Crystal	Space group	Case	Theory	Remark	Conduction-band effective mass [m₀]
Ti3Pt2NiSi3	Imm2	-	HISS	-	1.14
AlGa3Te10	P1	-	rVV10	doubtful: it relaxed to a cell whose proportions differ from the given one's by over 8%	0.44
ZnCd₄STe₂Se₂	C2, #5	-	DFT (r2SCAN)	-	0.10
Cu2CdGeS3Te	Cm	-	DFT (PBEsol)	-	0.08
PdCs₂TeO₆	P3̄m1, #164	-	DFT (r2SCAN)	-	4.33
Cd3ZnS3Te	Cm	-	DFT (r2SCAN)	-	0.14
Y4Se3STe2	C2	-	DFT (PBEsol)	doubtful	0.36
SnZrS₄	C2/c, #15	2D sheet, 2 layers	TM	-	0.52